[DFT (r2SCAN)] La2RhPdP2 [#187]: interband contribution to ε2 at 0.5 eV = 40, interband contribution to ε2 at 0.75 eV = 24, interband contribution to ε2 at 1 eV = 18, interband contribution to ε2 at 1.25 eV = 16, interband contribution to ε2 at 1.5 eV = 19, interband contribution to ε2 at 2 eV = 11
[DFT (r2SCAN)] Y4Mg3Pd [P4/mmm]: interband contribution to ε2 at 0.5 eV = 65, interband contribution to ε2 at 0.75 eV = 37, interband contribution to ε2 at 1 eV = 26, interband contribution to ε2 at 1.25 eV = 19, interband contribution to ε2 at 1.5 eV = 17, interband contribution to ε2 at 2 eV = 13
[DFT (r2SCAN)] Zr3Pd [Pm-3n]: interband contribution to ε2 at 3 eV = 8.3, interband contribution to ε2 at 5 eV = 9.6
[DFT (r2SCAN)] HfTiMoAl [#99]: interband contribution to ε2 at 0.5 eV = 38, interband contribution to ε2 at 0.75 eV = 31, interband contribution to ε2 at 1 eV = 23, interband contribution to ε2 at 1.25 eV = 24, interband contribution to ε2 at 1.5 eV = 24, interband contribution to ε2 at 2 eV = 25
[DFT (r2SCAN)] BaZnGe [#194]: interband contribution to ε2 at 0.5 eV = 7.7, interband contribution to ε2 at 0.75 eV = 9.5, interband contribution to ε2 at 1 eV = 9.7, interband contribution to ε2 at 1.25 eV = 20, interband contribution to ε2 at 1.5 eV = 23, interband contribution to ε2 at 2 eV = 13
[DFT (r2SCAN)] Ba3IrC4 [#12]: interband contribution to ε2 at 0.5 eV = 5.4, interband contribution to ε2 at 0.75 eV = 1.3, interband contribution to ε2 at 1 eV = 0.81, interband contribution to ε2 at 1.25 eV = 2.7, interband contribution to ε2 at 1.5 eV = 4.3, interband contribution to ε2 at 2 eV = 12
[DFT (r2SCAN)] CaIrSi2 [#63]: interband contribution to ε2 at 0.5 eV = 31, interband contribution to ε2 at 0.75 eV = 27, interband contribution to ε2 at 1 eV = 19, interband contribution to ε2 at 1.25 eV = 19, interband contribution to ε2 at 1.5 eV = 17, interband contribution to ε2 at 2 eV = 13
[r²SCAN+rVV10] SrLa2P [R-3m]: interband contribution to ε2 at 0.5 eV = 20, interband contribution to ε2 at 0.75 eV = 40, interband contribution to ε2 at 1 eV = 26, interband contribution to ε2 at 1.25 eV = 17, interband contribution to ε2 at 1.5 eV = 13, interband contribution to ε2 at 2 eV = 5.8
[DFT (r2SCAN)] ScNbFe2 [#123]: interband contribution to ε2 at 3 eV = 24, interband contribution to ε2 at 5 eV = 13
[DFT (r2SCAN)] Rb4Hg2O [#12]: interband contribution to ε2 at 3 eV = 1.4, interband contribution to ε2 at 5 eV = 2.1
[DFT (r2SCAN)] AgPt2S4 [#227]: interband contribution to ε2 at 0.5 eV = 20, interband contribution to ε2 at 0.75 eV = 12, interband contribution to ε2 at 1 eV = 3.9, interband contribution to ε2 at 1.25 eV = 0.85, interband contribution to ε2 at 1.5 eV = 0.24, interband contribution to ε2 at 2 eV = 10
[DFT (r2SCAN)] Pd3CuZn4 [#123]: interband contribution to ε2 at 3 eV = 7.7, interband contribution to ε2 at 5 eV = 8.2
[DFT (r2SCAN)] CuMn2S4 [Fd-3m]: interband contribution to ε2 at 3 eV = 8.6, interband contribution to ε2 at 5 eV = 4.8
[DFT (r2SCAN)] Ca2LaZn2In2 [R-3m]: interband contribution to ε2 at 3 eV = 11, interband contribution to ε2 at 5 eV = 5.8
[DFT (r2SCAN)] Sr2MgCu3Ge4 [#115]: interband contribution to ε2 at 3 eV = 10, interband contribution to ε2 at 5 eV = 7.3
[DFT (r2SCAN)] Pd7SnAs2 [#139]: interband contribution to ε2 at 0.5 eV = 42, interband contribution to ε2 at 0.75 eV = 39, interband contribution to ε2 at 1 eV = 61, interband contribution to ε2 at 1.25 eV = 28, interband contribution to ε2 at 1.5 eV = 28, interband contribution to ε2 at 2 eV = 16
[DFT (r2SCAN)] Ba4Al3Ge5 [#187]: interband contribution to ε2 at 3 eV = 12, interband contribution to ε2 at 5 eV = 7.0
[DFT (r2SCAN)] NaDyPd6O8 [#200]: interband contribution to ε2 at 0.5 eV = 15, interband contribution to ε2 at 0.75 eV = 7.1, interband contribution to ε2 at 1 eV = 6.9, interband contribution to ε2 at 1.25 eV = 14, interband contribution to ε2 at 1.5 eV = 11, interband contribution to ε2 at 2 eV = 11
[DFT (r2SCAN)] Sc2Ni3Ge4 [#64]: interband contribution to ε2 at 0.5 eV = 71, interband contribution to ε2 at 0.75 eV = 43, interband contribution to ε2 at 1 eV = 35, interband contribution to ε2 at 1.25 eV = 32, interband contribution to ε2 at 1.5 eV = 25, interband contribution to ε2 at 2 eV = 18
[DFT (r2SCAN)] V4Ga2N [I41/amd]: interband contribution to ε2 at 0.5 eV = 71, interband contribution to ε2 at 0.75 eV = 53, interband contribution to ε2 at 1 eV = 43, interband contribution to ε2 at 1.25 eV = 33, interband contribution to ε2 at 1.5 eV = 28, interband contribution to ε2 at 2 eV = 24
[DFT (r2SCAN)] Nb3C2P [#194]: interband contribution to ε2 at 3 eV = 11, interband contribution to ε2 at 5 eV = 11
[DFT (r2SCAN)] Y2GaSnGe [#59]: interband contribution to ε2 at 3 eV = 15, interband contribution to ε2 at 5 eV = 9.4
[DFT (r2SCAN)] ZrNiCuIn [#216]: interband contribution to ε2 at 0.5 eV = 5.6, interband contribution to ε2 at 0.75 eV = 43, interband contribution to ε2 at 1 eV = 38, interband contribution to ε2 at 1.25 eV = 28, interband contribution to ε2 at 1.5 eV = 22, interband contribution to ε2 at 2 eV = 13
[DFT (r2SCAN)] Sr2Zn2In [#15]: interband contribution to ε2 at 0.5 eV = 65, interband contribution to ε2 at 0.75 eV = 57, interband contribution to ε2 at 1 eV = 44, interband contribution to ε2 at 1.25 eV = 37, interband contribution to ε2 at 1.5 eV = 27, interband contribution to ε2 at 2 eV = 12
[DFT (r2SCAN)] Ti6TaMo2 [C2/m]: interband contribution to ε2 at 0.5 eV = 85, interband contribution to ε2 at 0.75 eV = 57, interband contribution to ε2 at 1 eV = 43, interband contribution to ε2 at 1.25 eV = 34, interband contribution to ε2 at 1.5 eV = 30, interband contribution to ε2 at 2 eV = 22
[DFT (r2SCAN)] Mg3Si2 [#127]: interband contribution to ε2 at 0.5 eV = 15, interband contribution to ε2 at 0.75 eV = 20, interband contribution to ε2 at 1 eV = 13, interband contribution to ε2 at 1.25 eV = 18, interband contribution to ε2 at 1.5 eV = 16, interband contribution to ε2 at 2 eV = 27
[DFT (r2SCAN)] Ca3Au4Ga7 [#12]: interband contribution to ε2 at 3 eV = 9.4, interband contribution to ε2 at 5 eV = 5.2
[r²SCAN+rVV10] SrZn2Sb2 [#38]: interband contribution to ε2 at 3 eV = 23, interband contribution to ε2 at 5 eV = 9.4
[r²SCAN+rVV10] NaLa4Se5 [#87]: interband contribution to ε2 at 3 eV = 1.0, interband contribution to ε2 at 5 eV = 8.0
[DFT (r2SCAN)] CaLa2Ir2 [#127]: interband contribution to ε2 at 3 eV = 17, interband contribution to ε2 at 5 eV = 7.0
[DFT (r2SCAN)] Ca3Ag8Zn3 [Immm]: interband contribution to ε2 at 3 eV = 3.1, interband contribution to ε2 at 5 eV = 3.8
[DFT (r2SCAN)] Ca3Pd8Ag [#160]: interband contribution to ε2 at 0.5 eV = 59, interband contribution to ε2 at 0.75 eV = 48, interband contribution to ε2 at 1 eV = 41, interband contribution to ε2 at 1.25 eV = 33, interband contribution to ε2 at 1.5 eV = 25, interband contribution to ε2 at 2 eV = 15